Computed values

formula & symmetry & functional & result \\
\hline
Ba3SrMg2Te2O12 & R3m & r2SCAN & per-atom electron population of the occupied Ba(5p) states 5.9; band center ε_5p − E_VBM of occupied Ba states -10.12 eV; per-atom electron population of the occupied Te(5s) states 0.7; band center ε_5s − E_VBM of occupied Te states -9.13 eV; per-atom electron population of the occupied Te(5p) states 1.2; band center ε_5p − E_VBM of occupied Te states -5.14 eV \\
orthorhombic Sr2Ga3Ge4 & Cmce, #64 & r2SCAN & per-atom electron population of the occupied Ga(4s) states 1.2; DOS-weighted average of E − E_F over occupied Ga 4s states -6.42 eV; per-atom electron population of the occupied Ga(4p) states 2.1; DOS-weighted average of E − E_F over occupied Ga 4p states -4.09 eV; per-atom electron population of the occupied Ge(4s) states 1.5; DOS-weighted average of E − E_F over occupied Ge 4s states -7.97 eV \\
monoclinic C10H12CuN8S2 & P2_1/c, #14 & r2SCAN+rVV10 & per-atom electron population of the occupied H(1s) states 0.7; band center ε_1s − E_VBM of occupied H states -6.27 eV; per-atom electron population of the occupied S(3p) states 4.3; band center ε_3p − E_VBM of occupied S states -1.94 eV \\
monoclinic CsTlO & C2/m, #12 & r2SCAN+rVV10 & per-atom electron population of the occupied Cs(5p) states 5.9; band center ε_5p − E_VBM of occupied Cs states -8.55 eV; per-atom electron population of the occupied Tl(6s) states 1.5; band center ε_6s − E_VBM of occupied Tl states -4.30 eV; per-atom electron population of the occupied Tl(6p) states 1.1; band center ε_6p − E_VBM of occupied Tl states -1.92 eV \\
monoclinic Rb3TlO3 & P2_1/c, #14 & r2SCAN & per-atom electron population of the occupied O(2p) states 5.1; band center ε_2p − E_VBM of occupied O states -0.71 eV \\
epsilon-TaN & P-62m, #189 & r2SCAN & per-atom electron population of the occupied Ta(5d) states 3.3; DOS-weighted average of E − E_F over occupied Ta 5d states -4.68 eV; per-atom electron population of the occupied N(2p) states 4.1; DOS-weighted average of E − E_F over occupied N 2p states -6.37 eV \\
CaLa2Ru & R3m & r2SCAN & per-atom electron population of the occupied La(5d) states 2.2; DOS-weighted average of E − E_F over occupied La 5d states -1.60 eV; per-atom electron population of the occupied La(4f) states 0.2; DOS-weighted average of E − E_F over occupied La 4f states -1.57 eV; per-atom electron population of the occupied Ru(4d) states 7.5; DOS-weighted average of E − E_F over occupied Ru 4d states -1.82 eV \\
cubic La4Pd12Ge & Im-3m, #229 & r2SCAN & per-atom electron population of the occupied La(5d) states 2.0; DOS-weighted average of E − E_F over occupied La 5d states -3.36 eV; per-atom electron population of the occupied La(4f) states 0.2; DOS-weighted average of E − E_F over occupied La 4f states -2.88 eV; per-atom electron population of the occupied Pd(4d) states 9.3; DOS-weighted average of E − E_F over occupied Pd 4d states -3.29 eV \\
tetragonal LaIr4In2Ge4 & I-42m, #121 & r2SCAN & per-atom electron population of the occupied In(5s) states 1.2; DOS-weighted average of E − E_F over occupied In 5s states -6.00 eV; per-atom electron population of the occupied In(5p) states 1.8; DOS-weighted average of E − E_F over occupied In 5p states -4.07 eV; per-atom electron population of the occupied Ge(4s) states 1.4; DOS-weighted average of E − E_F over occupied Ge 4s states -9.35 eV \\
tetragonal Sc2PdAl & P4/mmm, #123 & r2SCAN & per-atom electron population of the occupied Sc(3d) states 1.8; DOS-weighted average of E − E_F over occupied Sc 3d states -2.11 eV; per-atom electron population of the occupied Pd(4d) states 9.3; DOS-weighted average of E − E_F over occupied Pd 4d states -3.72 eV; per-atom electron population of the occupied Al(3p) states 2.5; DOS-weighted average of E − E_F over occupied Al 3p states -2.56 eV \\
CaBi4Ti4O15 & Cmc21 & r2SCAN & per-atom electron population of the occupied Bi(6s) states 1.8; band center ε_6s − E_VBM of occupied Bi states -8.04 eV; per-atom electron population of the occupied Bi(6p) states 1.3; band center ε_6p − E_VBM of occupied Bi states -3.62 eV; per-atom electron population of the occupied Ti(3d) states 2.0; band center ε_3d − E_VBM of occupied Ti states -3.17 eV \\
tetragonal Y2Pd3ZnSn4 & P-4m2, #115 & r2SCAN & per-atom electron population of the occupied Y(4d) states 2.0; DOS-weighted average of E − E_F over occupied Y 4d states -2.14 eV; per-atom electron population of the occupied Pd(4d) states 9.4; DOS-weighted average of E − E_F over occupied Pd 4d states -3.48 eV; per-atom electron population of the occupied Zn(3d) states 10; DOS-weighted average of E − E_F over occupied Zn 3d states -7.62 eV \\